Calculated properties

orthorhombic Er2Pt [Pnma, No. 62], hydrogen interstitial defect; r2SCAN meta-GGA (remark: 4f moments left out); single-atom hydrogen binding energy in the host: 0.52 eV; ΔV on adding one H atom: 0.9 Å^3; difference in total cell magnetic moment (with minus without one interstitial H atom): 0.00 Bohr magnetons
hexagonal RuOs3B4 [P-6m2, No. 187], hydrogen interstitial defect; r2SCAN meta-GGA; single-atom hydrogen binding energy in the host: -1.17 eV; ΔV on adding one H atom: 3.0 Å^3; difference in total cell magnetic moment (with minus without one interstitial H atom): 0.00 Bohr magnetons